FeAl2CrO6 (R3) was studied in r²SCAN+U, where its shear modulus equals 129.3 GPa and its Young's modulus of elasticity equals 328 GPa.
Within r2SCAN, AlBN2 (I-42d) is found to have a formation energy of -1.23 eV per atom.
CsSnF3 (R3m) was studied in HSE06+D3, where its computed smallest direct band-gap energy E_g,dir equals 4.21 eV, its mass density equals 4.58 g cm⁻³ and its E_hull (compound itself excluded from the hull) equals 66 meV/atom.
SrLu2Te4 (C2/m) was studied in r²SCAN+rVV10, where its mass density equals 6.42 g cm⁻³, its E_hull (compound itself excluded from the hull) equals 17 meV/atom and its cohesive energy per atom equals 4.70 eV per atom.
Bi4FeSe4 (P-3m1) was studied in r2SCAN, where its volume equals 29.4 A^3/atom.
Tl4GeTe3 (I4/mcm) was studied in r²SCAN+rVV10, where its volume equals 30.4 A^3/atom.
Within r2SCAN, TaFeCoGe (F-43m) is found to have a total magnetic moment per atom of 0.50 μB per atom.
Within r2SCAN, Na10Ba2O7 (Cm) is found to have a computed band gap of 2.32 eV.
K2Cu8S7 (Imm2) was studied in r2SCAN, where its formation energy equals -0.49 eV per atom.
Within HSE06, Na2CdO2 (Cc) is found to have a computed band gap of 2.16 eV.
Within r2SCAN, LaPtO3 (P21/c) is found to have a total magnetic moment per atom of 0.00 μB per atom.
Within r2SCAN, NaH2PO4·H2O (Pna21) is found to have a mass density of 2.11 g cm⁻³, an E_hull (compound itself excluded from the hull) of 1 meV/atom and a cohesive energy per atom of 4.23 eV per atom. As measured, NaH2PO4·H2O (Pna21) has a density of 2.04 g/cm³ (orthorhombic).